Calculated properties

crystal, space group, system, theory, specific surface energy [J m⁻²]
Cu2InAlO4, No. 164, "(10-10) face, film thickness 8.1 Å", PBE, 0.5